When cyclo[CH(SiI3)CHCHCHCH] adsorbed on Ni-terminated δ-Ni2Si(100) (axes b < a < c) is calculated with r²SCAN+rVV10//rev-vdW-DF2 (remark: the same calculation in rev-vdW-DF2 missed its lab check on binding energies), the Gibbs free energy change on adsorption (harmonic) at 200 °C and 10 Pa is -1.40 eV, the Gibbs free energy change on adsorption (harmonic) at 300 °C and 10 Pa is -1.08 eV and the Gibbs free energy change on adsorption (harmonic) at 400 °C and 10 Pa is -0.76 eV.
When cod adsorbed on Rh(211) (cod: 1,5-cyclooctadiene) is calculated with rev-vdW-DF2 (remark: this method missed its lab check on binding energies), the Gibbs free energy change on adsorption (harmonic) at 200 °C and 10 Pa is -1.36 eV, the Gibbs free energy change on adsorption (harmonic) at 300 °C and 10 Pa is -1.07 eV and the Gibbs free energy change on adsorption (harmonic) at 400 °C and 10 Pa is -0.78 eV.
When CH3Cl/Cu(111) is calculated with rev-vdW-DF2 (remark: this method missed its lab check on binding energies), the Gibbs free energy change on adsorption (harmonic) at 200 °C and 10 Pa is 0.72 eV, the Gibbs free energy change on adsorption (harmonic) at 300 °C and 10 Pa is 0.92 eV and the Gibbs free energy change on adsorption (harmonic) at 400 °C and 10 Pa is 1.12 eV.
We ran optB88-vdW//rev-vdW-DF2 on CH3C(NH)NH2/Co(0001) (remark: the same calculation in rev-vdW-DF2 missed its lab check on binding energies) and found that its Gibbs free energy change on adsorption (harmonic) at 200 °C and 10 Pa is -0.03 eV, its Gibbs free energy change on adsorption (harmonic) at 300 °C and 10 Pa is 0.27 eV and its Gibbs free energy change on adsorption (harmonic) at 400 °C and 10 Pa is 0.56 eV.